Computed values

ScHfNO2 (I2_12_12_1)
functional: DFT-PBEsol
static εr: 52.1

magnesium indium nitride (Mg6In2N) (Fm-3m)
functional: DFT-HSE06
remark: doubtful: it includes the strain energy of another functional's geometry
ΔHf: -0.26 eV/atom